DFT results

| compound | space group | method | modulus of rigidity [GPa] | Young's modulus of elasticity [GPa] |
|---|---|---|---|---|
| GaF3 | C2/m, #12 | r2SCAN | 14.7 | 38.2 |
| NiIrO4 | Cmmm, #65 | r2SCAN | 90 | 236 |
| AlB2-type YbSi2 | - | r2SCAN | 40 | 103 |
| NiAs-type CoAs | - | r2SCAN | 85 | 214 |
| AgAlTeSe | I2_12_12_1, #24 | r2SCAN+rVV10 | 16 | 44 |
| Cd2Ti3O8 | P6_3mc, #186 | r2SCAN | 40 | 109 |
| K3La(PO4)2 | P21/m | r2SCAN | 25 | 65 |
| Sc2CoIn | P4/mmm, #123 | r2SCAN | 53 | 131 |
| Sc4Ni3Ru | P4/mmm | r2SCAN | 52 | 137 |
| Nb2Pd3Se8 | Pbam | r2SCAN+rVV10 | 20 | 51 |
| Zr3WN6 | Cmc2_1, #36 | r2SCAN | 81 | 213 |
| Fe31IrPd32 | I4/mmm, #139 | r2SCAN | 71 | 188 |
| C3H3O3N7 | P-1, #2 | r2SCAN+rVV10 | 9 | 22 |
| GdPtAl2 | Cmcm, #63 | r2SCAN | 56 | 141 |
| Ta4Nb5W2 | P-1, #2 | r2SCAN | 51 | 141 |
| Zr3GaC | Cmcm | PBEsol | 88 | 219 |